Calculated properties

[ωB97X-D3(BJ)] gaseous GeHF2Cl, name: chlorodifluorogermane: θ_F-Ge-H = 111 deg